Computed values

crystal & system & functional & remark & result \\
\hline
clean Ir(111) & N atom (bonded to C and W, and to Ir of the surface) of intact adsorbed W(NtBu)2(NMe2)2, adsorbate coverage of 0.63 per nm² & PBEsol ΔSCF on r2SCAN+rVV10 geometries & not checked against measurements & core-level N 1s binding-energy shift (relative to N bonded to C and W in gaseous W(NtBu)2(NMe2)2, after adding the adsorbate-free surface's work function) 1.10 eV \\
clean m-HfO₂(-111) & N atom (in C4H12HfN2; bonded to 2 C and Hf, and to Hf of the surface) of the adsorbed product of the step Hf(NMe2)3* → Hf(NMe2)2* + NMe2* (earlier: Hf(NMe2)4 dissociates at its bond to NMe2), adsorbate coverage of 0.76 per nm² & PBEsol ΔSCF on r2SCAN+rVV10 geometries & not checked against measurements; the product may have lower forms & core-level N 1s binding-energy shift (relative to N bonded to 2 C and Hf in gaseous Hf(NMe2)4) 0.28 eV \\